{"formula": "tetragonal BaPbAl₄S₈", "sg": "P422, tetragonal", "case": "ε_biax = +3% in the (100) plane, all other strains zero", "xc": "r²SCAN", "strain energy [meV per atom]": 13.40, "mean biaxial stress (tension positive) [GPa]": 2.807}